Simulation summary

compound & symmetry & theory & result & experiment \\
\hline
Fe$_4$Ni & I4/m & DFT-r2SCAN & net magnetization 2.40 T; Fermi-level spin polarization -57 % & Fe0.8Ni0.2 (alloy): saturation moment per atom 2.22 μB \\
Au$_3$MnPd$_4$ & I4/mmm & DFT-r2SCAN & net magnetization 0.44 T; Fermi-level spin polarization 1 % & - \\
FePt$_3$Rh$_{12}$ & P4/mmm & DFT-r2SCAN & net magnetization 0.17 T; Fermi-level spin polarization 1 % & - \\
GaMg$_4$Sc$_5$ & P4/mmm & DFT-r2SCAN & net magnetization 0.015 T; Fermi-level spin polarization 0.0 % & - \\
F$_6$Rb$_3$Ti & P$\bar{1}$ & r2SCAN+U & net magnetization 0.062 T & - \\
MnAu8Zn2 & C2/m & DFT-r2SCAN & net magnetization 0.29 T; Fermi-level spin polarization 4 % & - \\
MnNa$_2$Te$_3$ & C2/m & r2SCAN+rVV10 & net magnetization 0.21 T; Fermi-level spin polarization 100 % & - \\
GdGePd$_2$ & Pnma & DFT-r2SCAN & net magnetization 1.13 T; Fermi-level spin polarization 21 % & - \\
AgInSc & P6$_3$/mmc & DFT-r2SCAN & net magnetization 0.075 T; Fermi-level spin polarization 41 % & - \\
Ca$_2$FeO$_4$ & Pbam & r2SCAN+U & net magnetization 0.56 T; Fermi-level spin polarization 100 % & - \\
CrTiSe3 & P21/m & DFT-r2SCAN & net magnetization 0.45 T; Fermi-level spin polarization 100 % & - \\
Co$_2$Ni$_4$Zn & C2/m & DFT-r2SCAN & net magnetization 0.89 T; Fermi-level spin polarization -61 % & - \\
CrTiV$_4$ & P4/mmm & DFT-r2SCAN & net magnetization 0.050 T; Fermi-level spin polarization 17 % & - \\
O$_{12}$P$_3$SnTiZn & R3c & r2SCAN+U & net magnetization 0.052 T & - \\
V10Si6P & P-31m & DFT-r2SCAN & net magnetization 0.055 T; Fermi-level spin polarization -12 % & - \\
Rb$_2$KUBr$_6$ & C2/m & r2SCAN+U & net magnetization 0.086 T & - \\
AmLi$_3$Te$_3$ & R$\bar{3}$ & r2SCAN+rVV10 & net magnetization 0.35 T; Fermi-level spin polarization 100 % & - \\
CoCr$_3$Ta$_2$ & R$\bar{3}$m & DFT-r2SCAN & net magnetization 0.49 T; Fermi-level spin polarization -9 % & - \\
Cs$_2$O$_{14}$Pu$_3$Te$_2$ & P$\bar{1}$ & r2SCAN+U & net magnetization 0.17 T & - \\
Sr2CePaAs4 & P2/m & r2SCAN+rVV10 & net magnetization 0.050 T; Fermi-level spin polarization 73 % & - \\
Ce$_2$ILaO$_4$ & P4/mmm & r2SCAN+U & net magnetization 0.14 T & - \\
K$_2$LaNpTe$_4$ & P2/m & r2SCAN+rVV10 & net magnetization 0.15 T & - \\
Gd$_2$In & P6$_3$/mmc & DFT-r2SCAN & net magnetization 2.06 T; Fermi-level spin polarization 39 % & - \\
Fe$_7$La$_2$ & R$\bar{3}$m & DFT-r2SCAN & net magnetization 1.29 T; Fermi-level spin polarization -63 % & - \\